Calculated properties

| crystal | space group | method | remark | energy relative to the ordered R3m structure [meV/atom] |
|---|---|---|---|---|
| ordered InP0.5As0.5 | F-43m | PBE+D3 | doubtful: it includes the strain energy of another functional's geometry | 0.082 |